Simulation summary

crystal	symmetry	system	functional	remark	result
reaction NH$_2$* + O* → NH* + OH* on the Al/Rh-terminated RhAl(110) surface	-	-	r2SCAN+rVV10//rev-vdW-DF2	the same calculation in rev-vdW-DF2 missed its lab check	activation barrier from the separately adsorbed reactants 1.15 eV
hydrolytic cleavage of the silicon–nitrogen bond of the SiCN model compound Si(OH)$_3$-N(CH$_3$)$_2$ by H2O in an aqueous medium	-	associative mechanism in pure water, 3 extra explicit H2O, alternative to the lowest-energy path found	PBE0-D3(BJ)/SMD//B3LYP-D4	this method missed its lab check; ωB97M-V's Si-N barriers are far below those from measured etch rates	Gibbs energy barrier at 25 °C (largest rise from the reactants or any minimum reached first) 51.9 kJ/mol
amorphous Ga2O3	-	O atom (bonded to 3 Ga at 1.85 to 1.90 Å) (the lower in coupling of 2 such), defect-free, quenched sample 1	r2SCAN with semicore states	such values missed their lab check; a learned potential made the glass	quadrupole coupling C_Q of ¹⁷O 5.15 MHz
sapphire (Al$_2$O$_3$)	-	palladium replacing aluminum, Δμ$_i$ = 0 for all elements, relative to the elemental phases	HSE06	a hybrid suits this metal reservoir poorly; not checked against measurements	formation energy with Fermi level at valence band top (charge -3) 24.33 eV
CH$_3$CHCH* ⟶ CH$_3$CCH* + H* at the Si-terminated (011) facet of IrSi (lattice constants b < a < c)	-	-	rev-vdW-DF2	not checked against measurements	reaction energy (each species adsorbed separately) 0.09 eV
Si-C bond breaking by acid hydrolysis (H$_3$O⁺, aqueous) in the Si(CH$_3$)$_3$-CH$_3$ cluster model of a low-dielectric-constant organosilicate	-	dissociative route in 1 M etchant with 3 extra explicit solvent waters	r2SCAN-D4/SMD//B3LYP-D4	this method missed its lab check; probably too high, as the hydronium must stay beside the bond	Gibbs energy barrier at 25 °C (largest rise from the reactants or any minimum reached first) 144.3 kJ/mol; log10 of the Eyring rate per bond in s⁻¹ (25 °C, 1 mol/L of etchant) -12.5
Σ3 (22-1)/(001)[1-10] ATGB in fcc Cu	-	-	r²SCAN	not checked against measurements	work of separation 2.88 J/m²
a-SiO$_2$ slab with 4.1 surface OH per nm²	-	inhibitor layer of (dimethylamino)dimethyl(3,3,3-trifluoropropyl)silane (bound by SiMe2(C2H4CF3)(NMe2) + H* → SiC5H10F3* + C2H7N), surface cell area 1.45 nm²	HSE06-D3(BJ)//r2SCAN+rVV10	r2SCAN+rVV10 missed its lab check on layers' densities and losses; one patch of a glass that a learned potential made; the slab has a lower form	saturation coverage (until sites run out or further molecules gain over 0.5 eV less than the first) 2.1 molecules per nm²
the reaction MoO2Cl2* + SiH3* → MoO2Cl* + SiH3Cl* on Mo(110)	-	-	RPBE//rev-vdW-DF2	this method puts whole depositions too far uphill	reaction energy (each species adsorbed separately) 0.26 eV
gas-phase dissociative ionization e⁻ + Li(dmae) → Li⁺ + dmae + 2 e⁻	-	dmae: 2-dimethylaminoethoxo	B2GP-PLYP-D3(BJ)//ωB97X-D3(BJ)	not checked against measurements	thermochemical threshold energy at 0 K 9.79 eV
Al3Li	Pm-3m	randomly placed Li atoms on Al sites, 5.8 per 100 lattice sites, or 8% of the Al sites	GGA-PBEsol	-	shortest distance from Li to the nearest Li 2.74 Å; shortest distance from Li to the nearest Al 2.76 Å; shortest distance from Al to the nearest Al 2.77 Å
amorphous Si$_3$N$_4$ functionalized with NH$_2$ (4.3/nm²) and NH (4.3/nm²)	-	etch step (*N)2SiF2 + H2O(g) → (*N)SiF2(OH) + *NH (H2O breaking the Si-N back bond; once the site has reacted with 1 HF), 1.16 nm² slab cell, reaction at the Si with starting bonds of 1.59 and 1.60 Å to F and 1.72 and 1.73 Å to N, of which the 1.72 Å one is cleaved	r2SCAN+rVV10	its edge-sharing tetrahedra may be unusually reactive; one patch of a glass that a learned potential made; one site of one small amorphous model; the surface is metastable, as it has a lower form	theoretical gap of the thin slab with its surface states (with the products adsorbed) 3.98 eV
wurtzite AlN with Nd on 25% of the cation sites	-	stress-free, one quasi-random Al36Nd12N48 cell, single domain	r²SCAN	not checked against measurements	piezoelectric constant e33 1.35 C/m²; piezoelectric constant e31 -0.66 C/m²; piezoelectric constant e15 -0.51 C/m²; piezoelectric constant e31,f of a clamped film -1.17 C/m²
bulk ZnO (P63mc) in which yttrium occupies 6.25% of the zinc positions (impurity density 2.6×10²¹ cm⁻³)	-	without spin-orbit coupling, periodic arrangement of neutral dopant atoms, undoped bulk r2SCAN cell dimensions	TASK on r2SCAN geometries	the same calculation in HSE06 missed its lab check	rise of the absorption edge (undoped host with as many electrons in rigid bands) 1.948 eV; optical effective mass (undoped host with as many electrons in rigid bands) 0.559 m_e; unscreened plasma energy (undoped host with as many electrons in rigid bands) 2.55 eV
polar orthorhombic Hf$_{0.5}$Zr$_{0.5}$O$_2$ with Sn substituting for 12.5% of the cations	-	zero external stress, single Hf$_{14}$Zr$_{14}$Sn$_4$O$_{64}$ SQS cell, concerted ferroelectric switching via tetragonal geometry	r²SCAN	the same calculation in r2SCAN+rVV10 missed its lab check; the tetragonal structure is no minimum here, so the path may pass by others; real films switch at far lower fields	intrinsic coercive field from the path's steepest slope (forward) 11.5 MV/cm; intrinsic coercive field from the path's steepest slope (backward) 11.0 MV/cm
rock salt Al0.83Sc0.17N with In on 4.17% of the cation sites	-	stress-free, one quasi-random Al38Sc8In2N48 cell	r2SCAN+rVV10	not checked against measurements	lattice constant a 4.158 Å
gas-phase oxidative addition Rh(C2H4)Cp + CH3OH → RhH(C2H4)(CH3O)Cp	-	-	transition-state theory with Eckart tunneling on PBE0-D3(BJ)//ωB97X-D3(BJ)	the same calculation in ωB97M-V missed its lab check on rates; may be far slower at low pressure	log10 of the rate constant in cm³ molecule⁻¹ s⁻¹ (100 °C, high-pressure limit) -17.6; log10 of the rate constant in cm³ molecule⁻¹ s⁻¹ (200 °C, high-pressure limit) -17.0; log10 of the rate constant in cm³ molecule⁻¹ s⁻¹ (300 °C, high-pressure limit) -16.6; log10 of the rate constant in cm³ molecule⁻¹ s⁻¹ (400 °C, high-pressure limit) -16.3
Si	Fd-3m	recoil event initiated on the silicon sublattice, E$_{PKA}$ = 14.3 eV, one run, T = 0 K, 144 atoms, CN = 4 (Si), initial velocity along [1 0.47 0.85], 16° off the PKA→bonded neighbor vector, impact parameter b = 0.7 Å to Si 2.3 Å ahead	r2SCAN molecular dynamics	-	kinetic energy of the struck atom (at 3.43 fs) 13.28 eV; kinetic energy of the struck atom (at 5.83 fs) 10.98 eV; kinetic energy of the struck atom (at 8.54 fs) 6.98 eV; kinetic energy of the struck atom (at 12.15 fs) 2.73 eV; kinetic energy of the struck atom (at 17.55 fs) 1.81 eV; kinetic energy of the struck atom (at 25.17 fs) 1.64 eV
rock salt PSc	Fm-3m	-	r2SCAN+rVV10//rev-vdW-DF2	not checked against measurements; counts from a magnetic state of an element, which rev-vdW-DF2 finds nonmagnetic	formation energy (from solid Sc and black phosphorus) -1.72 eV/atom
gas-phase ionizing electron–Co(O)H$_2$ collision yielding H + Co(O)H⁺ + 2e with the ion in a rearranged structure	-	-	ωB97M-V//ωB97X-D3(BJ)	not checked against measurements; unsure, as CCSD(T) disagrees; the double hybrid and the other functionals disagree; a species has a lower, rearranged form; the neutral has a lower form	thermochemical threshold energy at 0 K 7.76 eV
the gas-phase reaction AlCpI2 → AlCp + I2	-	-	transition-state theory on CCSD(T)//PBE0-D3(BJ) with Lindemann falloff	the same calculation in ωB97M-V missed its lab check on main-group rates; the saddle lies below the separated products; a bond opens before this saddle, over an unknown barrier	log10 of an upper bound on the rate constant in s⁻¹ (300 °C, in 100 Pa of N2) -13.0
polar orthorhombic ZrO$_2$ with Ce substituting for 3.12% of the cations	-	zero external stress, single Zr$_{31}$CeO$_{64}$ SQS cell, concerted ferroelectric switching via tetragonal geometry	LDA	the same calculation in r2SCAN+rVV10 missed its lab check; real films switch at far lower fields	intrinsic coercive field from the path's steepest slope (forward) 9.7 MV/cm; intrinsic coercive field from the path's steepest slope (backward) 9.7 MV/cm
OH⁻-mediated Si–N bond scission in the SiCN model cluster Si(NH$_2$)$_3$-NHSi(CH$_3$)$_3$ in water	-	3 additional explicit water molecules, 1 M etchant, associative mechanism	ωB97M-V/SMD//B3LYP-D4	this method missed its lab check	electronic energy of the product complex relative to the separated reactants -87.7 kJ/mol
V_O near the a-HfO$_2$/a-Al$_2$O$_3$ interface	-	d = 0.5 Å from interface 2 into a-HfO$_2$, first shell 1 Al / 3 Hf	HSE06	one site in one model; this method missed its lab check	isotropic Hf-177 hyperfine coupling of the atom with the most spin (charge state +1) 210.0 MHz